DFT results

PBE0 predicts that Ga4BiSb3S8 (space group R-3m) (remark: doubtful: it includes the strain energy of another functional's geometry) has an enthalpy of mixing ΔH_mix from the R3̄m end members GaBiS₂ and GaSbS₂ of 1.256 meV atom⁻¹.
PET-OMat-S (machine-learned potential) predicts that Ga2BiSbS4 (space group P2/m) has an enthalpy of mixing ΔH_mix from the R3̄m end members GaBiS₂ and GaSbS₂ of 2.013 meV atom⁻¹.
hybrid DFT (HSE06) gives Ga₄Bi₃SbS₈ (space group #166) (remark: doubtful: it includes the strain energy of another functional's geometry) an enthalpy of mixing ΔH_mix from the R3̄m end members GaBiS₂ and GaSbS₂ of 4.359 meV atom⁻¹.